First-principles data

r²SCAN predicts that Sr5Pd2Au (I4/mcm) has an elastic constant C11 of 51.3 GPa, an elastic constant C12 of 21.7 GPa, an elastic constant C13 of 23.5 GPa, an elastic constant C33 of 44.8 GPa, an elastic constant C44 of 8.6 GPa and an elastic constant C66 of 17.2 GPa. r²SCAN predicts that Y2SrK7B15O30 (R32, rhombohedral) has an elastic constant C11 of 66.4 GPa, an elastic constant C12 of 29.9 GPa, an elastic constant C13 of 38.2 GPa, an elastic constant C33 of 76.8 GPa, an elastic constant C44 of 33.8 GPa and an elastic constant C14 of 20.0 GPa. r²SCAN+U predicts that Ta2NiO6 (Pbcn, orthorhombic) has an elastic constant C44 of 91.8 GPa, an elastic constant C55 of 99.4 GPa and an elastic constant C66 of 84.9 GPa. r²SCAN+rVV10 predicts that Hg5CsCl11 (C2/m, monoclinic) has an elastic constant C46 of 0.1 GPa. r²SCAN gives Ta2ZnO6 (C2/m, monoclinic) an elastic constant C44 of 32.9 GPa, an elastic constant C55 of 70.0 GPa, an elastic constant C66 of 36.7 GPa, an elastic constant C15 of 7.9 GPa, an elastic constant C25 of -22.1 GPa and an elastic constant C35 of -3.6 GPa. r²SCAN predicts that Hg3OCl4 (P213, cubic) has an elastic constant C11 of 28.7 GPa, an elastic constant C12 of 18.3 GPa and an elastic constant C44 of 10.0 GPa. r²SCAN gives maximum microcline (AlKSi3O8) an elastic constant C45 of 6.3 GPa, an elastic constant C46 of -1.9 GPa and an elastic constant C56 of -1.9 GPa. r²SCAN+rVV10 predicts that CH3O3PPb (R-3, rhombohedral) has an elastic constant C15 of -0.8 GPa. r²SCAN gives Rh5CoMo2 (Amm2, orthorhombic) an elastic constant C11 of 503 GPa, an elastic constant C12 of 159 GPa, an elastic constant C13 of 191 GPa, an elastic constant C22 of 493 GPa, an elastic constant C23 of 169 GPa and an elastic constant C33 of 468 GPa. r²SCAN gives Zn2AuAg6 (C2/m, monoclinic) an elastic constant C46 of 2.6 GPa. r²SCAN predicts that Ta2NbC2 (C2/c) has an elastic constant C46 of 27.4 GPa. r²SCAN+rVV10 predicts that TaCu2AgSe4 (P-42m, tetragonal) has an elastic constant C11 of 75.8 GPa, an elastic constant C12 of 17.4 GPa, an elastic constant C13 of 14.7 GPa, an elastic constant C33 of 65.0 GPa, an elastic constant C44 of 11.1 GPa and an elastic constant C66 of 20.4 GPa. r²SCAN predicts that InNbTe2O8 (Pca21, orthorhombic) has an elastic constant C44 of 22.1 GPa, an elastic constant C55 of 36.3 GPa and an elastic constant C66 of 48.6 GPa. r²SCAN predicts that Zr4MgO9 (C2/m, monoclinic) has an elastic constant C44 of 83.0 GPa, an elastic constant C55 of 96.8 GPa, an elastic constant C66 of 71.3 GPa, an elastic constant C15 of -21.1 GPa, an elastic constant C25 of -29.0 GPa and an elastic constant C35 of 15.2 GPa. r²SCAN+rVV10 gives YSrSb (I4/mmm, tetragonal) an elastic constant C11 of 67.8 GPa, an elastic constant C12 of 23.3 GPa, an elastic constant C13 of 28.2 GPa, an elastic constant C33 of 86.6 GPa, an elastic constant C44 of 24.3 GPa and an elastic constant C66 of 37.8 GPa. r²SCAN+U predicts that Sn2CoO5 (Cmcm, orthorhombic) has an elastic constant C11 of 255 GPa, an elastic constant C12 of 127 GPa, an elastic constant C13 of 101 GPa, an elastic constant C22 of 276 GPa, an elastic constant C23 of 97.0 GPa and an elastic constant C33 of 275 GPa.